## cubic BAs [F-43m], Si on B's site next to a vacancy of B, in its lowest form at each charge
DD-r²SCAN results
remark: the spin is unsure; not checked against measurements
lowest principal value of the elastic dipole (positive if it expands the crystal) (charge 0): 6.9 eV
middle principal value of the elastic dipole (positive if it expands the crystal) (charge 0): 7.8 eV
highest principal value of the elastic dipole (positive if it expands the crystal) (charge 0): 16.6 eV

## H/Ru(0001) (1 ML, fcc hollow), O atom (bonded to S) of intact adsorbed SO2, θ = 0.99 nm⁻²
r²SCAN ΔSCF on r²SCAN+rVV10 geometries results
remark: a bond of the surface opens
core-level O 1s binding energy (from the Fermi level, calibrated to one measured line): 530.02 eV

## 2H-MoS2 (P63/mmc) with I on 6.25% of the S sites (2.3×10²¹ cm⁻³), bulk layered crystal, periodic array of neutral dopants, at the undoped r2SCAN+rVV10 lattice, no spin-orbit coupling
HSE06 on r²SCAN+rVV10 geometries results
remark: not checked against measurements
theoretical band gap of the undoped host: 1.489 eV

## reaction H<sub>2</sub>* → 2 H* on Si-terminated tetragonal MoSi<sub>2</sub>(112) precovered with 8.1 Cl per nm², A = 1.24 nm²
optB88-vdW//rev-vdW-DF2 results
remark: the same calculation in rev-vdW-DF2 missed its lab check on clean surfaces' barriers; the surface itself rearranges; the layer rearranges into a lower form than its reference; the layer has a lower arrangement that the search missed; counts from the reactant's rearranged layer; may include a further rebuilding of the surface; DFT didn't follow the whole path
activation barrier from the adsorbed reactant: 0.93 eV

## vacant O site with NH introduced, near the interface of amorphous HfO<sub>2</sub> on amorphous In<sub>2</sub>O<sub>3</sub>, a-HfO<sub>2</sub> side of interface 1, d = 2.0 Å
HISS results
remark: one site in one model; a lower state of another sort isn't counted; a lower structure may be missing; the passivant doesn't stay bonded at the defect; the defect moves or rebonds away from this site; a nearby site is lower; not checked against measurements
binding energy (positive if bound) relative to a free NH radical (Fermi level at the VBM of amorphous In2O3): 10.57 eV
binding energy (positive if bound) relative to a free NH radical (Fermi level at mid-gap of amorphous In2O3): 4.65 eV

## rearranged form of bare monoclinic HfO2(001), then modified (O replaced by S: 2.8 per nm²), recoil ejection of HfS from the surface, kick along the outward normal to the group HfS as a whole with ligands that it shared with its neighbours, which has 4 Hf-O, 1 Hf-S and 1 S-Hf bonds to the surface and whose Hf lies 1.16 Å below the highest atom, 1.06 nm² cell at 0 K
r²SCAN+rVV10 on r²SCAN geometries results
remark: not checked against measurements
frozen-atom removal energy (to take neutral HfS far away with every atom frozen): 19.97 eV

## Al3Ti [I4/mmm], free-standing 0.94 nm diameter [110] nanowire, D022 structure, 24 atoms per repeat, as Al18Ti6
DFT (r2SCAN) results
remark: not checked against measurements; magnetic here, unlike the bulk, perhaps spuriously
excess energy over the bulk crystal (0 K): 0.754 eV/atom
excess energy per nominal surface area (0 K): 1.82 J/m²

## substitutional vanadium on an titanium site in a-Ti<sub>42</sub>Si<sub>8</sub>N<sub>50</sub>, arithmetic mean over sites
RPBE on r²SCAN geometries results
remark: not checked against measurements; a learned potential made the glass; sites were chosen for an easy hop of the host's atom
binding energy to a neighbouring Ti vacancy (positive if they attract): 0.06 eV

## adsorbate-free buckled-dimer Si(100)-p(2×2) surface, one impact of a neutral 50 eV Ar atom, normal incidence, impact parameter 1.31 Å to Si (0.7 Å below the top) and 0.90 Å to another Si (1.4 Å below the top), slab at 0 K, depths below the host's highest atom, negative above it
r²SCAN molecular dynamics results
remark: one trajectory, not a mean
kinetic energy of the slab (at 0.8 fs): 0.00 eV
kinetic energy of the slab (at 5 fs): 0.00 eV
kinetic energy of the slab (at 9.2 fs): 0.00 eV
kinetic energy of the slab (at 13.5 fs): 0.04 eV
kinetic energy of the slab (at 17.9 fs): 0.76 eV
kinetic energy of the slab (at 23.2 fs): 9.57 eV

## adsorbate-free monoclinic ZrO<sub>2</sub>(001) surface, ordered monolayer of the phosphonic acid C6H7O3P (R-PO(OH)2 → RPO3H* + H*, R = phenyl, H* on a surface anion), molecular coverage 2.48 nm⁻², 2 per periodic cell
r²SCAN+rVV10 on rev-vdW-DF2 geometries results
remark: this kind of calculation missed its lab check; such changes were mostly too negative; the surface may rebuild to a lower form; protons moved, so the layer isn't quite the equation's product; includes a rearrangement of the surface
change in work function on coating (the step in the vacuum level, with no band bending): -1.99 eV

## substitutional C on the Si sublattice with added H, close to the interface of SiO<sub>2</sub> on 4H-SiC(11-20), interface 1, 6.8 Å inside the 4H-SiC
hybrid DFT (HSE06) results
remark: one site in one model
net spin moment (charge state +1): 0.00 μB

## HfZrO<sub>4</sub> (hafnium zirconium oxide) [Pc], C at the O position complexed with Sc at the Hf position, polar orthorhombic phase, Hf and Zr in alternate (001) planes, charge +2, spin 1/2, on the O site with 1 Hf and 2 Zr at a mean 2.11 Å, about C1 symmetry, nucleus: Hf with 7 O at 2.02 to 2.30 Å and 1 C at 2.66 Å, 2.66 Å from the atom with the most spin
r²SCAN on HSE06 geometries results
net spin on the atom (in its Voronoi cell): 0.000 electrons

## otherwise clean Ge<sub>0.875</sub>Sn<sub>0.125</sub>(001)(2×1) of an unrelaxed epilayer lattice-locked to germanium, −1.9% biaxial strain, reaction Cl* + H* → HCl(g) (recombinative desorption) at neighbouring atoms of two dimers in one row (Ge-Cl and Ge-H), surface supercell of 2.56 nm²
rev-vdW-DF2//r²SCAN+rVV10 results
remark: r2SCAN+rVV10 missed its lab check on barriers; a state with two lone dangling bonds may have a lower, spin-polarized form; one random arrangement of the alloy; the saddle may be that of another motion
activation barrier: 1.23 eV
overall barrier (largest rise from any state to a later one, desorption included): 1.47 eV

## β-Ga<sub>2</sub>O<sub>3</sub> [C2/m], K at the Ga position, charge -1, spin 1/2, on the Ga site with 6 O at a mean 2.00 Å, about C1 symmetry, nucleus: Ga with 4 O at 1.81 to 1.91 Å, 1.91 Å from the atom with the most spin
DD-PBE0 on HSE06 geometries results
remark: this charge is never the stable one
quadrupole coupling eQVzz/h of ⁶⁹Ga: 28.9 MHz
net spin on the atom (in its Voronoi cell): -0.004 electrons

## bare Mo(110), surface Mo atom (bonded to 10 Mo, and to 2 C and Co of the adsorbate; 0.2 Å above the adsorbate-free surface's top heavy atom; one of 3 alike) beside intact adsorbed CoCp2, coverage 0.89 per nm²
PBEsol ΔSCF on r²SCAN+rVV10 geometries results
remark: its lab check passed, but had no case like this; partly dissociated, with a bond stretched by over 18%
core-level Mo 3d5/2 binding energy (from the Fermi level, calibrated to one measured line): 227.79 eV
core-level Mo 3d5/2 binding-energy shift (relative to the substrate's own line): -0.11 eV

## amorphous oxide with a metal composition of In:Ga:Zn = 10:1:1, In atom (bonded to 6 O; 3.87 Å from the defect) at an O vacancy with one H 3.6 Å away (charge -1; as H on metal; the missing O was bonded to 3 In and 1 Zn; the metals nearest to the vacant site are In at 1.7 Å, In at 2.0 Å, In at 2.3 Å, In at 3.5 Å and In at 3.9 Å)
DFT (r2SCAN) results
remark: not checked against measurements; a learned potential made the glass; it may ionize in a larger cell; metals trap two of the electrons, and in HSE06 such forms are almost never as stable as charge +1; without the cell's charged background, about 0.2 eV higher per unit of positive charge; with the core hole its sign may differ
initial-state In 1s binding-energy shift (relative to its element's mean in the defect-free film): 0.09 eV
initial-state In 1s binding-energy shift (relative to the same atom without the defect): 0.13 eV

## hydroxylated bixbyite Y<sub>2</sub>O<sub>3</sub>(111) surface with a bridging OH density of 3.1 nm⁻², reaction O-H* + Y(MeCp)3 → O-Y(MeCp)2* + MeCpH (first ligand exchange), surface supercell of 1.94 nm²
ωB97M-V//r²SCAN+rVV10 results
remark: r2SCAN+rVV10 missed its lab check on barriers; a higher saddle may lie on the way; the path ends above the lowest product, and the step's own rise may be far lower
overall barrier (largest rise from any state to a later one, desorption included): 1.56 eV

## 4H-SiC, P at the Si position complexed with a Si vacancy, 4H polytype, charge -1, Cs symmetry, local vibrational mode: the highest of 2, mainly a stretch of C-P
HSE06 at r²SCAN's lattice results
harmonic wavenumber: 1038 cm-1

## AlN (aluminum nitride), Si at the Al position complexed with Ti at the Al position, charge -1, spin 3/2, about C1 symmetry, nucleus: Ti with 4 N at 2.07 to 2.24 Å, part of the defect and with the most spin
DD-PBE0 on HSE06 geometries results
remark: not checked against measurements
quadrupole coupling eQVzz/h of ⁴⁷Ti: 24.9 MHz

## reaction Ni(iPr-dad)2* → Ni(CH3CH(CH3)NCHCHNC(CH3)CH3)(iPr-dad)* + H* on Ni/Si-terminated NiSi(111) precovered with 3.9 CH3 per nm², 1.54 nm² cell, iPr-dad: 1,4-diisopropyl-1,4-diazabutadiene
harmonic transition-state theory on RPBE//rev-vdW-DF2 results
remark: may be too fast, as any rise to the separated fragments isn't counted; the reactant is unbound in this method, so this means little
log10 of the forward rate constant in s⁻¹ (200 °C): -3.3
log10 of the forward rate constant in s⁻¹ (300 °C): -0.7
log10 of the forward rate constant in s⁻¹ (400 °C): 1.1

## polar Pca2₁ HfO<sub>2</sub> containing Sc on 12.5% of cation sites together with compensating O-site vacancies on 3.12% of O sites, +2% biaxially strained (001) film, disorder represented by a single Hf<sub>28</sub>Sc<sub>4</sub>O<sub>62</sub> SQS, concerted polarization flip via Pbcm as the oxygens pass between cations from one side of their plane to the other
HSE06 on r²SCAN+rVV10 geometries results
remark: not checked against measurements; includes an atom's hop to another site
switching barrier: 192.3 meV per formula unit

## Zn/Si co-substituted wurtzite AlN with cation-site fractions of 16.7% Zn and 16.7% Si, (0001) film, ε<sub>xx</sub> = ε<sub>yy</sub> = +2%, single SQS cell (Al<sub>32</sub>Zn<sub>8</sub>Si<sub>8</sub>N<sub>48</sub>), lowest unconstrained switching pathway found, 48 f.u. switched
r²SCAN+rVV10 results
remark: not checked against measurements
switching barrier: 88.7 meV per formula unit

## GaAs (gallium arsenide), C in an interstitial position, μ<sub>tot</sub>(q = 0) = 2 μB, μ<sub>tot</sub>(q = -1) = 1 μB
HISS results
remark: the spin is unsure; such values missed their lab check
relaxation energy (charge 0, from the geometry of charge -1): 0.42 eV
relaxation energy (charge -1, from the geometry of charge 0): 0.48 eV

## phosphorus substituted for scandium at the coincidence-site-lattice (CSL) interface of Al<sub>3</sub>Sc(111) and Ru(0001), Γ = 1/0.87 atoms/nm², 3:13 interface supercell, twisted by 16.1°, Ru lattice strained 2.7% and 2.7%
DFT-PBEsol results
remark: not checked against measurements; an idealized interface, with no sites tried inside the Ru; the solute relaxes over 1 Å off that site
segregation energy from a substitutional site in bulk Al3Sc (negative if bound) (most stable site): -1.85 eV

## conversion of adsorbed Ir(acac)(CO)<sub>2</sub> into Ir(CH<sub>3</sub>C(O)CC(CH<sub>3</sub>)O)(CO)<sub>2</sub>* and H* on Ir(211) pre-covered with 2.2 B atoms nm⁻², 1.82 nm² cell, acac: acetylacetonate
RPBE//rev-vdW-DF2 results
remark: it binds differently on the clean surface
energy of the transition state less that on the clean surface, both relative to the gas: 0.79 eV

## added sulfur atom in amorphous Ti<sub>35</sub>Al<sub>15</sub>N<sub>50</sub>, in one cell, at the most stable site, with nearby atoms Ti 2.35, Ti 2.39, Ti 2.45, Ti 2.50, Al 2.54, Ti 2.60 Å away, without zero-point energy
DFT (r2SCAN) results
remark: not checked against measurements; a site's energy may be too low, if the glass itself settled; a most stable site has a host atom moved to another place, and a lower one may have been missed; a learned potential made the glass
solution energy at the most stable site (per atom, from triplet S2 gas): -3.22 eV

## single Pt adatom at a close-packed step of Nb(110)
r²SCAN+rVV10 results
remark: this method missed its lab check on metal adatoms; the slab's magnetism may be an artefact
adsorption energy at the step's foot, from the free atom (negative if bound): -7.610 eV

## amorphous SiO<sub>2</sub> with a surface OH density of 4.1 nm⁻², band of the symmetric N-C stretch of CH3 bonded to N (one mode per cell) at the reacting site after the step O-H* + O-Hf(C5H5)(NMe2)2* → (O)2Hf(C5H5)(NMe2)* + HNMe2 (earlier: HfCp(NMe2)3 binds at O-H and loses NMe2 as HNMe2), simulation cell of 1.5 nm²
DFT-PBEsol results
remark: one small patch, and a learned potential made the glass; the product may have lower forms
mean length of the stretching bonds: 1.462 Å

## BeSe (beryllium selenide) [F-43m], tensile loading in the [110] direction, uniaxial stress state
DFT (r2SCAN) results
distance between the Be-Se neighbours that the load stretches most (at 27.5% tensile strain): 2.571 Å
distance between the Be-Se neighbours that the load stretches most (at 30% tensile strain): 2.607 Å

## TiN (titanium nitride), S at the Ti position
RPBE results
remark: not checked against measurements
relaxation volume: 4.2 Å³
slope of the formation energy with tensile biaxial strain in the (001) plane: -106 meV/%
slope of the formation energy with tensile strain under uniaxial stress along [100]: -43 meV/%

## a-In-Zn-O (cation ratio In:Zn = 1:3), Zn atom (bonded to 4 O; 3.22 Å from the defect) at an O vacancy with one H 2.2 Å away (charge -1; as H on metal; the missing O was bonded to 1 In and 3 Zn; the metals nearest to the vacant site are Zn at 1.6 Å, In at 1.9 Å, Zn at 2.1 Å, Zn at 2.2 Å and Zn at 3.2 Å)
DFT (r2SCAN) results
remark: such values missed their lab check; a learned potential made the glass; the structure isn't a minimum in HSE06; it may ionize in a larger cell; metals trap two of the electrons, and in HSE06 such forms are almost never as stable as charge +1
quadrupole coupling C_Q of ⁶⁷Zn: 23.5 MHz
field-gradient asymmetry η: 0.65

## lithium and phosphorus co-doped AlN, hexagonal BN-like polymorph with planarity enforced, 4.17% and 4.17% of cation sites respectively, relaxed lattice parameters and positions (zero stress), one Al<sub>44</sub>Li<sub>2</sub>P<sub>2</sub>N<sub>48</sub> SQS, no configurational averaging
DFT (r2SCAN) results
remark: not checked against measurements
energy relative to the wurtzite phase: 231.0 meV per formula unit